First-principles data

a-In–Ga–Zn–O with cation ratio In:Ga:Zn = 3:1:2, O atom (bonded to 3 In and 1 Zn; 2.47 Å from the defect) at interstitial H (charge -1; as H on metal; nearest metals Zn at 1.7 Å, In at 1.9 Å, In at 2.2 Å, In at 2.8 Å and In at 3.2 Å) by r2SCAN (remark: such values missed their lab check; a learned potential made the glass; usually not the lowest form at this charge; the sign means little, as η is near 1) -> ¹⁷O C_Q -2.11 MHz, EFG tensor asymmetry 0.91
Ti(N(CH3)2)2Cl2 adsorbed on Al-terminated γ-TiAl(110) precovered with 7.3 Cl per nm², lateral cell area: 1.37 nm² by r2SCAN+rVV10//rev-vdW-DF2 (remark: the same calculation in rev-vdW-DF2 missed its lab check on clean surfaces; the surface itself rearranges; the layer rearranges into a lower form than its reference; the layer has a lower arrangement that the search missed; the search may have missed a lower arrangement of the layer; may include a further rebuilding of the surface; the layer is metastable; the slab's lower magnetic state isn't used; it binds differently on the clean surface) -> ΔE_ads relative to the clean surface (positive = weaker adsorption) 1.58 eV
hydroxylated α-Al2O3(0001), with 15.3 bridging OH per nm², ordered monolayer of the aminosilane C15H36N2Si (O-H* + R-SiMe2(NMe2) → O-SiMe2R* + HNMe2, R = 11-aminoundecyl) by rev-vdW-DF2 (remark: this kind of calculation missed its lab check) -> packing density with the lowest energy per molecule among 2.04, 2.56 and 3.41 2.04 molecules/nm²
gaseous ZrF(NH2), name: amidofluorozirconium by G0W0@ωB97X-D3(BJ)//ωB97X-D3(BJ) (remark: not checked against measurements; a ground state's spin is unsure) -> vertical ionization energy from occupied level 1 (counted from the HOMO, degenerate levels as one) 6.7 eV, vertical ionization energy from occupied level 2 (counted from the HOMO, degenerate levels as one) 7.0 eV, vertical ionization energy from occupied level 3 (counted from the HOMO, degenerate levels as one) 10.1 eV, vertical ionization energy from occupied level 4 (counted from the HOMO, degenerate levels as one) 12.9 eV, vertical ionization energy from occupied level 5 (counted from the HOMO, degenerate levels as one) 14.2 eV, vertical ionization energy from occupied level 6 (counted from the HOMO, degenerate levels as one) 14.6 eV